First-principles data

Crystal & Space group & System & Method & Result \\
\hline
WMo$_{6}$ & Fmmm & biaxially strained by +0.75% in the (001) plane & r²SCAN+rVV10 & theoretical VBM–CBM gap 0.00 eV \\
ScBN$_{2}$ & Amm2 & - & rev-vdW-DF2 & mass density 3.583 g/cm³; average nearest-neighbor distance ⟨d$_{NN}$⟩ 1.608 Å; length of lattice vector a 2.878 Å; lattice parameter b 4.702 Å; unit-cell edge length c 5.740 Å; mean distance d$_{avg}$ of the 3 nearest atoms from the Sc site 2.089 Å \\